## (11-20) MoSr3O6 surface (R-3, rhombohedral)
r2SCAN+U results
ΔE_H* (anion site): -0.85 eV

## Zn16CrHf7O32 (C2/m)
r2SCAN results
remark: the magnetic order is undecided
magnetic moment: 0.0 μB/atom

## GaFe3Ge2 (P6/mmm, hexagonal)
r2SCAN results
enthalpy of formation: -0.1 eV atom⁻¹

## Hf2ZrO (Cc), (30-1) surface
r2SCAN+rVV10 results
E_surf: 2.3 J/m2

## BaNi3As2 (C2/m)
r2SCAN results
magnetic moment: 0.0 μB/atom

## ordered YIn0.75Ga0.25As2O8 (I-42m, tetragonal)
B3LYP results
theoretical energy band gap: 4.4 eV

## Sr6CdSnB6O18 (R-3, rhombohedral)
HSE06 results
theoretical minimum direct energy gap: 5.70 eV
theoretical band gap with SOC: 5.58 eV

## (210) PtZrSi surface (Pnma, orthorhombic)
the study of adsorption in BEEF-vdW (on RPBE's structures) results
BEEF-vdW ensemble spread of the O* binding energy: 0.28 eV
Bayesian error estimate for the OOH adsorption energy (BEEF-vdW): 0.35 eV
BEEF-vdW ensemble spread of the difference between the O* and OOH* binding energies: 0.26 eV